Crystal & Method & Remark & Cahill-Watson-Pohl minimum thermal conductivity at T = 300 K [W/(m K)] & Cahill-Pohl minimum thermal conductivity at high temperature [W/(m K)] & Longitudinal sound speed c$_L$ [km s⁻¹] & Shear wave velocity [km s⁻¹] \\
\hline
amorphous In85Sn15 oxide & r2SCAN+rVV10 & a learned potential made the glass & 0.89 & 1.0 & 4.97 & 2.48 \\
amorphous Si79H21 at 2.191 g/cm³ & r2SCAN+rVV10 & a learned potential made the glass & 1.1 & 1.3 & 7.35 & 4.14 \\